crystal	symmetry	system	theory	calculated G₀W₀ gap [eV]
ordered inverse spinel magnesium indate	P4_122	atoms: as cut, against: water	G₀W₀@r2SCAN	3.64
Nb3Bi5O15	Pnc2	-	G₀W₀@r2SCAN	2.85